First-principles data

G0W0@r2SCAN run on BWO (space group C2/m, no. 12) finished: computed G₀W₀ quasiparticle band gap = 3.27 eV
hybrid DFT (HSE06) run on Ge3TeSe2 (space group P3m1, no. 156) finished: computed Eg = 0.70 eV